Calculated properties

1. GdLaSi3Zn6 (P-6): DFT-r2SCAN states at the Fermi level per eV per atom of its element (La 5d) 0.25, states at the Fermi level per eV per atom of its element (La 4f) 0.041, states at the Fermi level per eV per atom of its element (Gd 5d) 0.31, states at the Fermi level per eV per atom of its element (Gd 4f) 0.024, states at the Fermi level per eV per atom of its element (Zn 3d) 0.004, states at the Fermi level per eV per atom of its element (Si 3p) 0.062
2. C4CuTi8 (C2/m): DFT-r2SCAN states at the Fermi level per eV per atom of its element (Ti 3d) 0.78, states at the Fermi level per eV per atom of its element (Cu 3d) 0.11, states at the Fermi level per eV per atom of its element (C 2p) 0.057